First-principles data

## tetragonal Zn2GeSe4 (space group I-4)
DFT-r2SCAN results
static k value: 10.2